Simulation summary

Rh/Rh(111), single adatom at a B-type step with alternating Rh and Zn edge atoms was studied in transition-state theory on PBEsol (remark: the same calculation in r2SCAN+rVV10 missed its lab check on barriers; the adatom is metastable, as it's lower once it enters or rearranges the surface; the added element's arrangement is assumed), where its hop frequency per pathway on the terrace at 25 °C equals 8.5e+08 s⁻¹, its hop frequency per pathway on the terrace at 100 °C equals 4.1e+09 s⁻¹, its hop frequency per pathway on the terrace at 250 °C equals 2.5e+10 s⁻¹ and its hop frequency per pathway on the terrace at 400 °C equals 6.8e+10 s⁻¹.
Within transition-state theory on RPBE with r2SCAN+rVV10's prefactor, a single Au atom adsorbed at an A-type, square-microfaceted step of Cu(111) (remark: the same calculation in r2SCAN+rVV10 missed its lab check on barriers; only a scale, as the barrier is under 3 kT) is found to have a hop frequency per pathway on the terrace at 25 °C of 9.4e+10 s⁻¹, a hop frequency per pathway on the terrace at 100 °C of 1.6e+11 s⁻¹, a hop frequency per pathway on the terrace at 250 °C of 2.8e+11 s⁻¹ and a hop frequency per pathway on the terrace at 400 °C of 3.8e+11 s⁻¹.
Within transition-state theory on RPBE with PBEsol's prefactor, one adsorbed Ru atom at an A-type step (square, {100}-like step face) on Ru(0001) (remark: the same calculation in r2SCAN+rVV10 missed its lab check on barriers) is found to have a hop frequency per pathway on the terrace at 25 °C of 170 s⁻¹, a hop frequency per pathway on the terrace at 100 °C of 20000 s⁻¹, a hop frequency per pathway on the terrace at 250 °C of 4.7e+06 s⁻¹ and a hop frequency per pathway on the terrace at 400 °C of 9.5e+07 s⁻¹.
Within transition-state theory on PBEsol with r2SCAN+rVV10's prefactor, one Cu adatom at the triangular-microfaceted B step of the Al(111) surface (remark: the same calculation in r2SCAN+rVV10 missed its lab check on barriers; only a scale, as the barrier is under 3 kT) is found to have a hop frequency per pathway on the terrace at 25 °C of 9.2e+11 s⁻¹, a hop frequency per pathway on the terrace at 100 °C of 1.1e+12 s⁻¹, a hop frequency per pathway on the terrace at 250 °C of 1.5e+12 s⁻¹ and a hop frequency per pathway on the terrace at 400 °C of 1.7e+12 s⁻¹.
a stepped Ir(100) surface with a single Ru adatom at a close-packed step was studied in transition-state theory on r2SCAN+rVV10 (remark: this method missed its lab check on barriers; functionals disagree on its spin), where its hop frequency per pathway on the terrace at 25 °C equals 9.7e-08 s⁻¹, its hop frequency per pathway on the terrace at 100 °C equals 0.00081 s⁻¹, its hop frequency per pathway on the terrace at 250 °C equals 24 s⁻¹ and its hop frequency per pathway on the terrace at 400 °C equals 7100 s⁻¹.